compound & method & remark & E$_m$ of the Cl–vacancy complex on Ag sites, ∥ [1-10] [eV] & E$_m$ of the Cl–vacancy complex on Ag sites, ∥ [33-2] [eV] & activation energy for migration of the Cl interstitial or interstitialcy along [1-10] [eV] & activation energy for migration of the Cl interstitial or interstitialcy along [33-2] [eV] \\
\hline
Cl diffusion along the Σ11 [1-10] symmetric tilt boundary with a (113) boundary plane in fcc Ag & GGA-PBEsol & the same calculation in r2SCAN missed its lab check & 0.64 & 1.02 & 0.49 & 0.66 \\